{"formula": "V3S4", "sg": "P63/m", "case": "(0001) surface, ending in V3S4 over V3S4", "xc": "r2SCAN", "surface energy γ [J/m²]": 0.9}
{"formula": "RbMnF4·H2O(101) surface", "sg": "C2/c", "case": "terminated by H (out of FH), with Rb, F (out of FH) and O beneath", "xc": "r2SCAN+U", "surface energy γ [J/m²]": 0.4}
{"formula": "antiperovskite Sc3AlC(111) surface", "case": "terminated by a half-occupied layer of C, with Sc3Al beneath", "xc": "r2SCAN", "surface energy γ [J/m²]": 2.2}
{"formula": "Ti2MoSn(110) surface", "sg": "P4/mmm", "case": "Ti2MoSn-terminated, with Ti2MoSn beneath", "xc": "r2SCAN", "surface energy γ [J/m²]": 1.7}
{"formula": "SrZn2(110) surface", "sg": "Imma", "case": "terminated by a half-occupied layer of Sr, with Zn beneath", "xc": "r2SCAN", "surface energy γ [J/m²]": 0.9}
{"formula": "NbSi(111) surface", "sg": "Cmcm", "case": "Si-terminated, with Nb beneath", "xc": "r2SCAN", "surface energy γ [J/m²]": 1.4}
{"formula": "chalcopyrite CuGaTe2", "sg": "I-42d", "case": "(001) surface, ending in half a plane of Te over CuGa", "xc": "r2SCAN+rVV10", "surface energy γ [J/m²]": 0.7}
{"formula": "NaCrSi2O6(110) surface", "sg": "C2/c", "case": "O-terminated, with CrO beneath", "xc": "r2SCAN+U", "surface energy γ [J/m²]": 1.2}